Formula; Case; Functional; Remark; Cu 2p3/2 core-electron binding energy (CEBE) from E_F on a scale anchored to one measured line [eV]; Cu 2p3/2 core-level shift with respect to the substrate line [eV]
clean Cu(111) surface; "surface Cu atom (bonded to 9 Cu, and to O of the adsorbate; 0.1 Å above the adsorbate-free surface's top heavy atom) beside intact adsorbed EtCOOH, surface coverage 1.14 nm⁻²"; RPBE ΔSCF on r2SCAN+rVV10 geometries; its lab check passed, but had no case like this; 932.47; -0.34